Task: estimate the RPBE//rev-vdW-DF2 result for the reaction (Cp)* + O* → cyclo[CCHCHCHCH]* + OH* on Ru(0001).
Answer: activation barrier from the separately adsorbed reactants 1.82 eV

Q: What does PBEsol give for the band of the symmetric Si-O stretch of O bonded to C and Si (mixed with the skeletal bend at Si bonded to C and three O; one mode per cell) at the reacting site after the step O-H* + SiPh(OMe)3 → O-SiPh(OMe)2* + MeOH on amorphous SiO2 surface with 4.1 OH groups per nm² (A_cell = 1.5 nm²) (remark: one small patch, and a learned potential made the glass; the product may have lower forms)?
A: The mean length of the stretching bonds is 1.660 Å.

Q: What does rev-vdW-DF2 give for AlH(CH3)2I on Al-terminated Al3Ti(110) (remark: a bond is so stretched that an adsorbate may be little more than its pieces; some starts fell apart, so it may be short-lived)?
A: The shortest bond from adsorbate Al to surface Al is 2.87 Å, the shortest bond from adsorbate Al to surface Ti is 3.04 Å, the shortest bond from adsorbate H to surface Ti is 1.82 Å, the shortest bond from adsorbate I to surface Al is 2.86 Å, the Al-C bond length within the adsorbate is 1.99 Å and the Al-H bond length within the adsorbate is 1.77 Å.

Task: estimate the LAK on r2SCAN geometries result for a Ga atom (bonded to 4 O; 2.58 Å from the defect) at interstitial H (charge -1; as H on metal; nearest metals In at 1.8 Å, In at 2.2 Å, Ga at 2.6 Å, In at 2.8 Å and In at 3.4 Å) in amorphous In-Ga-Zn oxide (In:Ga:Zn = 3:1:1) (remark: such values missed their lab check; a learned potential made the glass; usually not the lowest form at this charge; includes a lasting rearrangement of the glass).
Answer: quadrupole coupling C_Q of ⁷¹Ga 15.6 MHz

Task: estimate the HISS result for an S vacancy near the interface of amorphous SiO2 on monolayer MoS2 (1.5 Å into the monolayer MoS2 from interface 1) (remark: one site in one model; shallow levels aren't counted; a nearby site is lower; a lower state of another sort isn't counted; includes a wider rearrangement of the stack; a broken-symmetry spin state).
Answer: stable charge with the Fermi level at the VBM of monolayer MoS2 0.00 e and stable charge with the Fermi level at the CBM of monolayer MoS2 -2 e

Q: What does r2SCAN+rVV10+SOC give for Si on an inner site of N in free-standing monolayer MoSi2N4 (remark: the same atoms are lower as another defect; such values missed their lab check)?
A: The transition level above valence band (0/-1) is 0.47 eV, the transition level below conduction band (0/-1) is 1.43 eV and the transition level relative to the vacuum level (0/-1) is -5.01 eV.

Q: What does r2SCAN+rVV10//rev-vdW-DF2 give for the reaction TiI4* + Si* → TiI3* + SiI* on Si-terminated TiSi(210) (axes b < c < a) (remark: the same calculation in rev-vdW-DF2 missed its lab check)?
A: The activation barrier from the separately adsorbed reactants is 0.29 eV.

Task: estimate the ωB97M-V//r2SCAN+rVV10 result for SiH2(NHtBu)2 adsorbed on fluorinated α-Al2O3(0001), with 15.3 bridging F per nm² (0.73 intact molecules per nm²) (remark: not checked against measurements).
Answer: adsorption energy (negative if bound) -0.62 eV

Task: estimate the transition-state theory on r2SCAN-D4//PBE0-D3(BJ) result for the gas-phase reaction SiH2(NEt2)2 + H2O → SiH2(NEt2)(OH) + HNEt2 (remark: not checked against measurements; the barrier from the reactants' complex may be much higher).
Answer: log10 of the rate per molecule in s⁻¹ under 100 Pa of the co-reactant (200 °C) -4.4, log10 of the rate per molecule in s⁻¹ under 100 Pa of the co-reactant (300 °C) -3.4 and log10 of the rate per molecule in s⁻¹ under 100 Pa of the co-reactant (400 °C) -2.6

Q: What does HSE06 give for the complex formed by a substitutional Si impurity at the La site and an O vacancy in hexagonal La2O3 (charge-state-specific ground-state geometry) (remark: not checked against measurements)?
A: The relaxation volume (charge +1, Fermi level at the valence band top) is 0.0 Å³, the relaxation volume (charge +1, Fermi level at the conduction band bottom) is 0.9 Å³, the slope of the formation energy with tensile biaxial strain in the (001) plane (charge +1, Fermi level at the valence band top) is 222 meV/%, the slope of the formation energy with tensile strain under uniaxial stress along [100] (charge +1, Fermi level at the valence band top, minimum over orientations) is 30 meV/% and the slope of the formation energy with tensile strain under uniaxial stress along [100] (charge +1, Fermi level at the valence band top, maximum over orientations) is 52 meV/%.

Q: What does r2SCAN+rVV10//rev-vdW-DF2 give for decomposition of adsorbed CH2NH2 to adsorbed CH2 and adsorbed NH2 on the Ir(111) surface (remark: not checked against measurements)?
A: The reaction energy (each species adsorbed separately) is 0.26 eV.

Q: What does r2SCAN-D4//ωB97X-D3(BJ) give for the reaction ZrCl(OH)3(g) → ZrCl(OH)2(g) + OH(g) (remark: not checked against measurements)?
A: The bond dissociation energy at 0 K is 5.26 eV.

Task: estimate the RPBE//r2SCAN+rVV10 result for the reaction SiH4(g) + H* → SiH3* + H2(g) (exchange with a surface group; the molecule's Si atom gives one of its own H atoms to the leaving group, and takes the surface's) at a surface Si atom on hydrogen-terminated Si(001)-2×1 surface, in-plane strain +3.0% (positive = tensile) (lateral cell area of 2.51 nm²) (remark: not checked against measurements).
Answer: adsorption energy before reaction (negative if bound) 0.16 eV, reaction energy (from the separated reactants to the separated products) 0.01 eV, reaction energy (from the separated reactants to the adsorbed products, before desorption) 0.01 eV and desorption energy of the gaseous product 0.00 eV

Q: What does CCSD(T)//ωB97X-D3(BJ) give for the gas-phase dissociation ZrCl(NMe2) → Zr(NMe2) + Cl (remark: not checked against measurements; a ground state's spin is unsure)?
A: The bond dissociation energy at 0 K is 5.08 eV.

Task: estimate the r2SCAN+rVV10 result for the short-circuited NiSi2(001)/wz-AlN(0001)/NiSi2(001) heterostructure with each electrode terminated by its Ni plane (ferroelectric thickness 8 cation layers, mismatch strain applied to fluorite-phase NiSi2, abrupt junctions, one domain) (remark: not checked against measurements).
Answer: mean out-of-plane polar cation-anion offset in the bulk 0.59 Å

Q: What does LAK with a full core hole on r2SCAN geometries give for an O atom (neighbours Ga at 1.93 Å (which has 5 O), Zn at 1.98 Å (5 O), Zn at 2.00 Å (4 O), In at 2.13 Å (6 O)) in amorphous multicomponent oxide with In, Ga and Zn cations in a mole ratio of 2:1:2 (pristine, quenched model 2, 1 eV broadening, energies calibrated against the measured ZnO peak) (remark: such values missed their lab check; a learned potential made the glass)?
A: The onset of the O K-edge absorption (where the cross-section reaches 0.25 Mb) is 532.48 eV, the centroid of the O K-edge absorption (over 528 to 548 eV) is 538.83 eV, the peak energy of the O K-edge absorption (1st of 3 peaks) is 534.9 eV, the peak energy of the O K-edge absorption (2nd of 3 peaks) is 537.9 eV and the peak energy of the O K-edge absorption (3rd of 3 peaks) is 541.2 eV.